Calculated properties

## gaseous La(OMe)2⁻, singlet, anion of: dimethoxolanthanum
ωB97X-D3(BJ) results
r(La-O) (center to ligand): 2.187 Å
∠O–La–O: 113 degrees

## gaseous La(OH)3
PBE0-D3(BJ) results
La-O internuclear separation (center-ligand): 2.148 Å
intrinsic atomic orbital charge on the central La: 1.33 e
q_Bader(La), central atom: 2.22 e